PBE gives α-BiFeO$_3$ a largest local moment of 3.48 μ_B, a magnetic polarization J of 0.00 T and a FM stabilisation energy against the most favourable competing order of -362 meV per magnetic atom. In the lab, it shows an ordered moment of 3.75 μB (R3c, for Fe). In the lab, BiFeO3 (R3c) shows a saturation magnetisation of 0.01488 T (film, 298 K, weak ferromagnetism, maximum field 2387 kA/m).
r2SCAN+U+rVV10 predicts that VBrCl (Pbcm) has a density of 3.91 g/cm3 and an energy relative to competing phases of 152 meV/atom.
r2SCAN gives Pb$_3$Ta$_2$Se$_3$ (P-6m2) (spin polarisation off) a calculated band gap of 0.00 eV.
HSE06 gives CaLa2S4 (Pbam) a calculated min. direct gap of 2.20 eV. As measured, CaLa2S4 (Th3P4 type, I-43d) has a band gap of 2.7 eV (powder).
r2SCAN+U gives LiCuNiF$_6$ (P4$_2$nm) a formation energy of -2.26 eV atom⁻¹.
r2SCAN gives CuGaS$_2$ (Pna2$_1$) a formation energy of -0.70 eV atom⁻¹.
G0W0 from r2SCAN, before the exciton predicts that berlinite (AlPO4) (P3121) has a one-shot GW bandgap before subtracting the exciton binding energy of 9.70 eV.
PBE gives RbFeO$_2$ (I-42d) a density of 4.17 g/cm3, an energy relative to competing phases of -124 meV/atom and a cohesive energy of the solid of 4.49 eV atom⁻¹.
r2SCAN gives Nb$_4$O$_5$ (Cmmm) a formation energy of -2.39 eV atom⁻¹.
r2SCANh gives K$_2$CuMoF$_6$ (P-3m1) a net magnetic moment μ of 0.00 μB per atom.
r2SCAN gives Sr$_2$HfSnN$_4$ (R-3m) a volume of 14.3 Å^3/atom.
r2SCAN+rVV10 predicts that Mn2NiBe (P4mm) has a formation energy of -0.18 eV atom⁻¹.
HSE06 under pressure (with r2SCAN's cells and pressures) predicts that CsNa$_2$Pb$_2$F$_7$ (I4/mmm) has a derivative of the minimum direct HSE06 bandgap with respect to ln V of 4.52 eV.
r2SCAN predicts that NaAlC (P4/nmm) has a density of 2.60 g/cm3, an energy relative to competing phases of 186 meV/atom and a cohesive energy of the solid of 4.04 eV atom⁻¹.
r2SCAN predicts that Rb2PH2 (Cm) has a calculated min. direct gap of 1.77 eV.
PBE gives LaOs2B2C (I4/mmm) a volume of 13.3 Å^3/atom.
r2SCAN predicts that Cs$_4$CaNi$_3$F$_{12}$ (R-3m) has a density of 4.84 g/cm3, an energy relative to competing phases of -12 meV/atom and a cohesive energy of the solid of 4.36 eV atom⁻¹.
HSE06 gives Mg$_2$Cd$_2$SeS$_3$ (R-3m) a calculated min. direct gap of 1.93 eV.
r2SCAN+U predicts that ZnFeSn$_2$O$_6$ (P1) (remark: the magnetic order is undecided) has a largest local moment of 3.41 μ_B, a magnetic polarization J of 0.00 T and a FM stabilisation energy against the most favourable competing order of -1 meV per magnetic atom.
HSE06 predicts that Li$_2$FeSiO$_4$ (P2$_1$) has a largest local moment of 3.30 μ_B, a magnetic polarization J of 0.00 T and a FM stabilisation energy against the most favourable competing order of -18 meV per magnetic atom.
r2SCAN predicts that Mn$_2$C (P-31m) has a formation energy of -0.04 eV atom⁻¹.
r2SCAN+U+rVV10 gives MnNbI$_6$ (P-31m) (remark: the magnetic order is undecided) a largest local moment of 4.54 μ_B, a magnetic polarization J of 0.16 T and a FM stabilisation energy against the most favourable competing order of 0.4 meV per magnetic atom.
r2SCAN+rVV10 predicts that RbAsO$_2$ (Ibam) has a formation energy of -1.65 eV atom⁻¹.
r2SCAN+U+rVV10 predicts that MnNbBr6 (P-31m) has a density of 4.41 g/cm3.
r2SCAN+U predicts that Na$_3$CoF$_6$ (P2$_1$/c) (spin polarisation off) has a density of 3.45 g/cm3.
HSE06 gives AgHgSBr (Pmma) a calculated band gap of 2.39 eV.
HSE06 predicts that CsC (Pnma) has a calculated band gap of 4.27 eV.
r2SCAN gives Ac$_2$Ir$_2$In (C2/c) a density of 12.33 g/cm3, a cohesive energy of the solid of 5.44 eV atom⁻¹ and an electronic DOS g(E$_F$) of 0.598 per eV per atom.
r2SCAN predicts that BaZn$_2$Si$_2$ (I4/mmm) has a density of 5.27 g/cm3, an energy relative to competing phases of -15 meV/atom, a cohesive energy of the solid of 3.22 eV atom⁻¹ and an electronic DOS g(E$_F$) of 0.17 per eV per atom.
r2SCAN predicts that Y$_{12}$Ni$_5$Ga$_2$ (Imm2) has a net magnetic moment μ of 0.05 μB per atom.
r2SCAN+rVV10 predicts that TiTaC$_2$ (R-3m) has a volume of 10.6 Å^3/atom.
r2SCAN+U gives LiFe2O3 (C2/m) a formation energy of -1.74 eV atom⁻¹.